Calculated properties

(100) SZn2Zr4 surface [C2/m], 4.4 Å slab by DFT (PBEsol) => electronic density of states near the Fermi level (within about 0.2 eV) 1.141 states/eV per atom
AlGe7Hf4 [C2] by r2SCAN+SOC => electronic density of states near the Fermi level (within about 0.4 eV) 0.208 states/eV per atom
AuCaIn4IrSr [P1] by DFT (PBEsol) => electronic density of states near the Fermi level (within about 0.4 eV) 0.457 states/eV per atom, mixing enthalpy with respect to Amm2 Sr2IrAuIn4 and Amm2 Ca2IrAuIn4 3.544 meV atom⁻¹
GaRh3 [Pmmn] by DFT (PBEsol) => calculated energy gap 0.0 eV
AlHO3Sr2 [I4mm], substitutional Cd impurity at the Al site, site fraction 1/9 by DFT-LDA (remark: doubtful: it includes the strain energy of another functional's geometry) => substitution energy 7.6 eV
rock-salt ZrC [Fm-3m], Rh substituting for Zr, 1 in 16 by MACE-MPA-0 (machine-learned potential) => substitution energy 4.5 eV
Cl2Se2Th [C2/m], two-dimensional (2D) nanosheet, 3-layer by rVV10 => me* 1.27 m0
B4OsPu [Cmmm] by r2SCAN meta-GGA (remark: not the ground state) => net magnetization 0.8 μB per atom
(001) GeSi surface [Pmma], 16.6 Å slab, dangling bonds saturated with H by DFT (PBEsol) => CBM depth below vacuum 3.8 eV
BaH3N3Sr5 [P31m] by DFT (PBEsol) (remark: doubtful) => direction-averaged hole mass mh (harmonic mean) 2.088 m0
Hf5S3Se5Te2 [P3m1] by HSE03 => electronic density of states near the Fermi level (within about 0.4 eV) 0.169 states/eV per atom
palladium selenite [C2/m], two-dimensional (2D) nanosheet, 1-layer by HISS => me* 0.76 m0
(11-20) BaSeSrTe surface [R3m], 7.0 Å slab by r2SCAN meta-GGA => CBM depth below vacuum 2.3 eV
Ca3MoO6 [R-3] by HSE06 hybrid DFT => atomic volume 14 Å³ per atom
Cs2Fe4PSb3 [Amm2] by HISS => electronic density of states near the Fermi level (within about 0.4 eV) 0.308 states/eV per atom, degree of spin polarisation around EF 59.21 %, largest on-site spin moment 2.997 μB
Al2AsGaSb2 [Cm] by DFT (PBEsol) => atomic volume 27 Å³ per atom
elpasolite AlH6K2Li, substitutional Zn impurity at the Li site, site fraction 1/4 by HSE06 hybrid DFT => calculated largest energy gap near the Fermi level 2.398 eV, calculated energy separation between the highest filled and lowest empty states 0.000 eV
cadmium iodide, substitutional Te impurity at the I site in a sheet, site fraction 1/24 by r2SCAN meta-GGA => total spin moment ms of the cell 1 μB, largest on-site spin moment 0.393 μB
LaSeCl [Pnma] by SevenNet-l3i5 (machine-learned potential) => formation energy per atom -2.2 eV per atom
MoS6Te4W4 [Cm], two-dimensional (2D) nanosheet, 1-layer by MS0 (remark: doubtful: it includes the strain energy of another functional's geometry) => formation energy per atom -0.5 eV per atom
(010) CaF6Mn surface [C2/m], 5.7 Å slab by HSE06 hybrid DFT => nearest-neighbor distance averaged over all atoms 1.839 angstrom, slab thickness between the outermost nuclei 5.760 angstrom, separation of the closest pair of atoms 1.717 angstrom
InAl2As3 [P3m1], neutral As vacancy (site 3 of 6), 36-atom cell by HSE06 hybrid DFT (remark: doubtful) => total spin moment ms of the cell 1 μB
Cl6CsInZn [P312], neutral F in an interstitial position, vs. pure elements, 27 atoms/cell by DFT (PBEsol) => defect formation energy -1.0 eV
YTiNO2 [I212121], neutral Ti vacancy, 40-atom cell, from the pure elements by DFT (PBEsol) => defect formation energy 8.0 eV